{"compound": "Hf3TaC4", "space_group": "Pm-3m", "method": "DFT (r2SCAN)", "Poisson's ratio (Hill average)": 0.195, "longitudinal speed of sound in a polycrystal [km/s]": 6.522, "transverse speed of sound in a polycrystal [km/s]": 4.015, "elastic Debye temperature [K]": 575.5}